According to r²SCAN+rVV10, Re on Zr's site in free-standing monolayer 1T-ZrS2 (remark: such values missed their lab check) has an acceptor ionization energy (0/-) of 1.52 eV, a (0/-) charge transition level below the CBM of 0.01 eV, a (0/-1) charge transition level relative to the vacuum level of -5.28 eV, a (-/2-) charge transition level above the VBM of 1.90 eV, a (-/2-) charge transition level below the CBM of -0.37 eV and a (-1/-2) charge transition level relative to the vacuum level of -4.90 eV.
At the r²SCAN+rVV10 level, CO on P's site in free-standing monolayer phosphorene (remark: depends on the cell's size; such values missed their lab check) shows a (+/0) charge transition level above the VBM of -0.29 eV, a donor ionization energy (+/0) of 1.32 eV and a (+1/0) charge transition level relative to the vacuum level of -5.48 eV.
At the G₀W₀@r²SCAN + r²SCAN relaxation energies level, the W_Hf defect in monoclinic HfO₂ (remark: spin-orbit coupling matters here, and is left out; less sure for a partly filled d or f shell; the host's gap may be too narrow; not converged with the cell's size; not checked against measurements) shows a (2+/+) charge transition level above the VBM of 2.83 eV.
At the DD-RSH-CAM + a hydrogenic model with r²SCAN's band mass level, Y on Zn's site in wurtzite ZnO (P63mc) (remark: the host's gap may be too wide; this method missed its lab check) shows a (+/0) charge transition level above the VBM of 3.91 eV and a donor ionization energy (+/0) of 0.03 eV.
At the G₀W₀@r²SCAN + r²SCAN+rVV10 relaxation energies level, Y on Mo's site in 3R-MoS2 (R3m) (remark: the carriers may be the host's own; less sure for a partly filled d or f shell; not converged with the cell's size; not checked against measurements) shows a (-/2-) charge transition level above the VBM of 0.80 eV.
At the DD-r²SCAN level, the Cᵢ defect in beta-Si₃N₄ (N↑ − N↓ equivalent to 1 μB at q = +1 and 2 μB at q = 0, higher-lying local minimum at q = +1) shows a (+/0) charge transition level above the VBM of 1.47 eV and a donor ionization energy (+/0) of 5.48 eV.
According to DD-RSH-CAM, the Ru_In defect in bixbyite In₂O₃ (8a site, CN = 6 (O), d_avg = 2.18 Å) (remark: less sure for a partly filled d or f shell; the host's gap may be too wide) has a (2+/+) charge transition level above the VBM of 1.99 eV, a (2+/+) charge transition level below the CBM of 1.69 eV, a (+/0) charge transition level above the VBM of 3.09 eV and a donor ionization energy (+/0) of 0.59 eV.
According to HISS, the Hf_Si-Hᵢ associate in quartz (SiO₂) (P3₂21, #154) (N↑ − N↓ equivalent to 1 μB at q = 0 and 0 μB at q = -1, higher-lying local minimum at q = 0) (remark: one charge is never the lowest (negative U); this method missed its lab check) has an acceptor ionization energy (0/-) of 4.74 eV and a (0/-) charge transition level below the CBM of 4.24 eV.